{"compound": "tungsten on the Ru sublattice at the Σ3 (111)[1-10] symmetric tilt grain boundary in RuAl with the CsCl structure", "system": "1.62 solutes per nm² of boundary", "method": "RPBE", "remark": "not checked against measurements", "segregation energy relative to the equivalent site in bulk RuAl (negative if bound), most stable site [eV]": -0.79}